Cd4ZnSSe4 in R3m / PBEsol+U / theoretical band-gap energy: 0.53 eV
MnV3Ti2 in R-3m, rhombohedral / PBEsol / theoretical band-gap energy: 0.00 eV
CuIr2Mo in P4/mmm, tetragonal / rev-vdW-DF2 / theoretical band-gap energy: 0.00 eV
Al2RuW in Amm2, orthorhombic, lattice parameters set to WRuIr2 values / HSE06 / theoretical band-gap energy: 0.00 eV
PdC2 in Pa-3 / PBEsol+DMFT / theoretical band-gap energy: 0.00 eV
AlZn2MgCa in I-4m2, tetragonal, -0.75% biaxial strain parallel to (001) / PBEsol / theoretical band-gap energy: 0.00 eV
BiGa3Se4Te2 in Cm, monoclinic, lattice parameters set to BiSb3Se4Te2 values / HSE06 / theoretical band-gap energy: 0.54 eV
Au2RbK2CsP2 in Pm, monoclinic, -2% biaxial strain parallel to (001) / HSE06 / theoretical band-gap energy: 1.46 eV
In3BP2As2 in Amm2 / PBEsol / theoretical band-gap energy: 0.00 eV
AuSr2O2Br in R-3m, rhombohedral / HSE06 / theoretical band-gap energy: 3.88 eV
Mo6Ta2W in P-31m, trigonal / HSE12s+SOC / theoretical band-gap energy: 0.00 eV
Au3NiMg2 in R-3m, rhombohedral / optB88-vdW / theoretical band-gap energy: 0.00 eV
MgHgO2 in R-3m, at 4 GPa / HSE06 / theoretical band-gap energy: 3.12 eV
MnRe3Ga4Si4 in I4mm / HSE06 / theoretical band-gap energy: 0.87 eV
α-Ta2C in P-3m1 / optB88-vdW / theoretical band-gap energy: 0.00 eV [measured: band gap = 0 eV (a metal, no gap)]
ZrAu2Cl6 in P-3m1, trigonal / r2SCAN / theoretical band-gap energy: 1.70 eV